According to SevenNet-0 (machine-learned potential), Sr3PdP4 in Immm has a lowest zone-center optical phonon frequency (negative if imaginary) of -32.62 cm⁻¹.